| crystal | space group | functional | result |
|---|---|---|---|
| Sc₃CS₂ | C2/m, no. 12 | DFT (r2SCAN) | average volume of scandium atoms by Bader partitioning 10.1 Å³; average volume of carbon atoms by Bader partitioning 18.7 Å³; average volume of sulfur atoms by Bader partitioning 23.7 Å³ |
| Li₃Pu₃VS₈ | R-3m, no. 166 | DFT (r2SCAN) | average volume of lithium atoms by Bader partitioning 3.9 Å³; average volume of plutonium atoms by Bader partitioning 19.6 Å³; average volume of vanadium atoms by Bader partitioning 10.1 Å³; average volume of sulfur atoms by Bader partitioning 29.9 Å³ |
| RbK₂Sn₂Cl₇ | Imm2, no. 44 | r²SCAN+rVV10 | average volume of rubidium atoms by Bader partitioning 30.2 Å³; average volume of potassium atoms by Bader partitioning 20.8 Å³; average volume of tin atoms by Bader partitioning 24.6 Å³; average volume of chlorine atoms by Bader partitioning 35.5 Å³ |
| Ca₅Y | P4/mmm, no. 123 | DFT (r2SCAN) | average volume of calcium atoms by Bader partitioning 35.3 Å³; average volume of yttrium atoms by Bader partitioning 70.2 Å³ |
| Pd₅Te₇ | C2/m, no. 12 | DFT (r2SCAN) | average volume of palladium atoms by Bader partitioning 19.4 Å³; average volume of tellurium atoms by Bader partitioning 27.9 Å³ |
| Sc₄RhAgAu₂ | R-3m, no. 166 | DFT (r2SCAN) | average volume of scandium atoms by Bader partitioning 11.0 Å³; average volume of rhodium atoms by Bader partitioning 26.1 Å³; average volume of silver atoms by Bader partitioning 23.9 Å³; average volume of gold atoms by Bader partitioning 28.1 Å³ |
| FeInAlF6 | C2 | r²SCAN+U | average volume of iron atoms by Bader partitioning 10.3 Å³; average volume of indium atoms by Bader partitioning 31.2 Å³; average volume of aluminum atoms by Bader partitioning 3.0 Å³; average volume of fluorine atoms by Bader partitioning 15.5 Å³ |
| PdZn₈ | I4/mmm, no. 139 | DFT (r2SCAN) | average volume of palladium atoms by Bader partitioning 17.6 Å³; average volume of zinc atoms by Bader partitioning 13.4 Å³ |
| K₂CeAcSe₄ | P2/m, no. 10 | r²SCAN+rVV10 | average volume of potassium atoms by Bader partitioning 22.0 Å³; average volume of cerium atoms by Bader partitioning 21.9 Å³; average volume of actinium atoms by Bader partitioning 25.8 Å³; average volume of selenium atoms by Bader partitioning 42.2 Å³ |
| HfZrTiNi2Pd2As4 | Pm | DFT (r2SCAN) | average volume of hafnium atoms by Bader partitioning 13.5 Å³; average volume of zirconium atoms by Bader partitioning 13.8 Å³; average volume of titanium atoms by Bader partitioning 10.5 Å³; average volume of nickel atoms by Bader partitioning 13.0 Å³; average volume of palladium atoms by Bader partitioning 18.7 Å³; average volume of arsenic atoms by Bader partitioning 20.7 Å³ |
| V₃Rh₂Ir | Cmmm, no. 65 | DFT (r2SCAN) | average volume of vanadium atoms by Bader partitioning 9.6 Å³; average volume of rhodium atoms by Bader partitioning 17.0 Å³; average volume of iridium atoms by Bader partitioning 18.7 Å³ |
| La₅As₄Se | Immm, no. 71 | r²SCAN+rVV10 | average volume of lanthanum atoms by Bader partitioning 23.1 Å³; average volume of arsenic atoms by Bader partitioning 35.5 Å³; average volume of selenium atoms by Bader partitioning 34.0 Å³ |
| MgIn₈Ga₆ | R-3, no. 148 | DFT (r2SCAN) | average volume of magnesium atoms by Bader partitioning 9.3 Å³; average volume of indium atoms by Bader partitioning 25.6 Å³; average volume of gallium atoms by Bader partitioning 24.5 Å³ |
| Ti₆Ga₃Al | P2₁/m, no. 11 | DFT (r2SCAN) | average volume of titanium atoms by Bader partitioning 13.0 Å³; average volume of gallium atoms by Bader partitioning 20.9 Å³; average volume of aluminum atoms by Bader partitioning 20.1 Å³ |
| V₁₂FeGe₃ | Pmmm, no. 47 | DFT (r2SCAN) | average volume of vanadium atoms by Bader partitioning 11.6 Å³; average volume of iron atoms by Bader partitioning 16.0 Å³; average volume of germanium atoms by Bader partitioning 18.1 Å³ |
| La₂ScNi₉ | R-3m, no. 166 | DFT (r2SCAN) | average volume of lanthanum atoms by Bader partitioning 19.3 Å³; average volume of scandium atoms by Bader partitioning 11.2 Å³; average volume of nickel atoms by Bader partitioning 13.6 Å³ |